First-principles data

| Compound | Space group | Case | Theory | Remark | Result |
|---|---|---|---|---|---|
| silanol-terminated SiO2(101) in the α-cristobalite structure, αOH = 4.9 OH/nm² (single silanols only) | - | reaction O-Hf(C5H5)(NMe2)2* + NH3 → O-Hf(C5H5)(NH2)(NMe2)* + HNMe2 (co-reactant's ligand exchange; following O-H* + HfCp(NMe2)3 → O-Hf(C5H5)(NMe2)2* + HNMe2; the grafted Hf is bonded to one O of the surface), 1.63 nm² cell | ωB97M-V//r²SCAN+rVV10 | not checked against measurements; other bonds change too | energy of the separated products relative to the separated reactants 0.15 eV; reaction energy from separated reactants to adsorbed products, before desorption -0.48 eV; desorption energy of the gaseous product 0.62 eV |
| wurtzite GaN | No. 186 | titanium-for-gallium substitution, charge +1, atom: N with 1 Ti at 1.93 Å and 3 Ga at 1.99 Å, 1.9 Å from the defect | r²SCAN ΔSCF | such values missed their lab check | change in nitrogen 1s binding energy from its perfect-crystal value 0.50 eV; N 1s initial-state CLS vs. defect-free bulk 0.60 eV; core-hole screening component of the nitrogen 1s XPS chemical shift vs. the defect-free crystal -0.10 eV |
| monoclinic HfO2 | No. 14 | silicon-for-hafnium substitution next to a silicon-for-hafnium substitution, charge -2, C1 symmetry, local vibrational mode: the highest of 2, mainly a stretch of O-Si | DFT (r2SCAN) | its lab check passed, but had no case like this | harmonic vibrational wavenumber 910 cm^-1; harmonic LVM frequency (²⁸Si → ³⁰Si at both defect Si atoms) 905 cm^-1; harmonic vibrational frequency with ¹⁸O substituted for ¹⁶O at an O site 1.66 Å from the defect Si atom 876 cm^-1 |
| a-Si3N4 slab terminated by NH2 (4.3 nm⁻²) and NH (4.3 nm⁻²) | - | reaction [C4H10N]H* + Ru(EtCp)2 → [C4H10N]Ru(EtCp)* + EtCpH (Ru(EtCp)2 = bis(ethylcyclopentadienyl)ruthenium) at a full inhibitor layer of butylamine (bound by BuNH2 → C4H11N*; 1.7 per nm²), less one molecule per cell,, 1.16 nm² cell, gas at 10 Pa | transition-state theory on rev-vdW-DF2//r²SCAN+rVV10 | not checked against measurements; from a constrained structure, not a true saddle; its edge-sharing tetrahedra may be unusually reactive; one patch of a glass that a learned potential made; the slab has a lower form; with estimated vibrations | log10 of the rate constant from the adsorbed state in s⁻¹ at 250 °C -32.0 |
| amorphous InGaZnO4 | - | H atom (neighbours Zn at 1.59 Å (which has 3 O), Zn at 1.77 Å (3 O); nearest O at 2.84 and 2.90 Å) at an O vacancy holding two H (charge 0; as two H on metals; the missing O was bonded to 1 Ga and 3 Zn; nearest metals Zn at 1.7 Å, Zn at 1.9 Å, Zn at 2.5 Å, Ga at 3.1 Å and In at 3.4 Å) | HSE06 on r²SCAN geometries | such values missed their lab check, which had only other elements; a learned potential made the glass | ²H QCC (C_Q) 0.053 MHz; EFG asymmetry parameter η 0.66 |
| bare Ru(0001) | - | reaction Ru(tmm)(CO)3 → Ru(tmm)(CO)2* + CO* (Ru(tmm)(CO)3 = tricarbonyl(trimethylenemethane)ruthenium) at a full inhibitor layer of trichloro(propyl)silane (bound by Si(nPr)Cl3 → SiC3H7Cl* + 2 Cl*; 1.3 per nm²), 1.57 nm² cell | rev-vdW-DF2//r²SCAN+rVV10 | not checked against measurements; a higher saddle may lie on the way; the inhibitors move aside, over an unknown barrier | apparent activation energy relative to the separated reactants -2.75 eV; change in transition-state energy due to the inhibitor (inhibited − uninhibited, most favorable site on each) 0.59 eV |
| wurtzite AlN | - | antimony-for-nitrogen substitution, in its lowest form at each charge | hybrid DFT (HSE06) | not checked against measurements | relaxation volume at charge +1, Fermi level at the top of the valence band 22.3 Å^3; relaxation volume for q = +1, EF at the CBM 29.3 Å^3; dΔE_f/dε for (001) in-plane biaxial strain (positive in tension), q = +1, εF = 0 at the VBM -446 meV/%; formation energy strain slope, uniaxial tension ∥ [100], q = +1, EF − E_VBM = 0 -158 meV/% |
| Hf(NEtMe)4 adsorbed on fluorinated monoclinic ZrO2(-111), with 18.0 F per nm² | - | coverage 0.75 per nm², intact | rev-vdW-DF2//r²SCAN+rVV10 | not checked against measurements; partly dissociated, with a bond stretched by over 18%; the surface is metastable, as it has a lower form; a bond of the surface opens | adsorption energy E_ads (negative = exothermic) -1.36 eV |
| bare Mo(110) | - | tricarbonyl(1,3-cyclohexadiene)ruthenium adsorbed, 1.12 nm² cell | r²SCAN+rVV10 | - | closest C···Mo contact, C of the molecule to Mo of the surface 2.16 angstrom; closest O···Mo contact, O of the molecule to Mo of the surface 2.15 angstrom; maximum C-O bond strain in the molecule on adsorption 17 %; q_Bader of the adsorbed molecule -2.99 e |
| fluorinated α-Al2O3 (0001) surface with an F coverage of 10.2 nm⁻² | - | reaction AlH* + F* + H2(g) → AlH2* + HF(g) at a top Al atom (originally bonded to 3 F and 3 O), in a rebuilt form of the surface, 1.37 nm² cell | r²SCAN+rVV10 | not checked against measurements; a state may be metastable; the starting site has a lower form; the surface has many rebuilt forms, and lower ones may exist | ΔE of ligand uptake 2.91 eV |
| solid Sn(tBu)2(OAc)2 | - | molecular crystal, space group P21/c, 4 formula units per primitive cell | r²SCAN+rVV10//rev-vdW-DF2 | the same calculation in rev-vdW-DF2 missed its lab check on differences between like compounds | electronic sublimation energy (no vibrational corrections) 116.5 kJ/mol; ΔH_subl at 298 K (est., static energy less 2RT) 111.6 kJ/mol |
| 3C-SiC | - | hydrogen interstitial next to the silicon vacancy, 3C polytype, charge 0, spin 3/2, about C3v symmetry, nucleus: C with 3 Si at 1.85 Å, with the most spin, mean of 3 alike | r²SCAN on HSE06 geometries | a state with opposed spins is lower; not HSE06's ground state | net spin within the atom's Voronoi cell 0.730 electrons |